Simulation summary

Q: What does DFT-r2SCAN give for P on Si's site with added H near the interface of nitrided SiO2 on the polar faces of 4H-SiC (3.3 Å into the 4H-SiC from interface 1, the Si face, (0001), of 4H-SiC against nitrided SiO2) (remark: one site in one model; the passivant doesn't stay bonded at the defect; its depth differs with its charge; the same calculation in HSE06 missed its lab check)?
A: The transition level above valence band of 4H-SiC (+2/+1) is 0.33 eV.